First-principles data

Compound; Symmetry; Theory; Remark; Result; expt.
P63mc CdBr2(0001) [4H polytype] on P-3m1 La2O2Se(0001), fit 2; -; r2SCAN+rVV10 with HSE06 band edges; -; "valence-band offset (CdBr2 minus La2O2Se) -3.05 eV; conduction-band offset (CdBr2 minus La2O2Se) -2.43 eV"; -
trigonal Ti2O (0001)/cubic AlSb (100) interface, coincidence cell 4; -; r2SCAN+rVV10 with HSE06 band edges; this method failed a lab check: a barrier's change between two metals on one substrate; "n-type barrier height 0.768 eV; p-type barrier height 0.786 eV"; -
F-43m GaP(110) on P-3m1 Ho2O2Se(01-11); -; r2SCAN+rVV10; -; "work of separation (WoS) 0.767 J/m2; shortest interfacial contact distance 2.03 Å; interface dipole Δ 1.24 eV"; -
α-W (110) on top of trigonal SrSb2O6 (10-11); -; r2SCAN+rVV10; this method failed a lab check: work of separation; work of separation (WoS) 2.63 J/m2; -
P63mc ZnO(10-10) on P42/nmc ZrO2(001); -; r2SCAN+rVV10 with HSE06 band edges; -; "valence-band offset (ZnO minus ZrO2) 1.36 eV; conduction-band offset (ZnO minus ZrO2) -1.81 eV"; -
P63/mmc CuAlO2(11-20) on Pmc21 AlGaN2(100) [wurtzite (11-20)]; -; r2SCAN+rVV10 with HSE06 band edges; -; "valence-band offset (CuAlO2 minus AlGaN2) 0.816 eV; conduction-band offset (CuAlO2 minus AlGaN2) -0.0698 eV"; -
hexagonal heptachromium tricarbide; P63mc; r²SCAN; -; "ρ 7.17 g/cm³; formation energy with respect to competing phases 76 meV/atom; E_coh per atom 4.65 eV per atom; N(E_F) 0.74 per eV per atom"; Cr7C3 (trigonal, P31c): density = 6.915 g/cm³, cohesive energy = 5.35 eV per atom (atomization energy from thermochemical data at 298 K)
P63/mmc Ti3Al(0001) on P63/mmc BN(0001); -; r2SCAN+rVV10; -; "shortest interfacial contact distance 2.30 Å; interface dipole Δ 1.05 eV"; -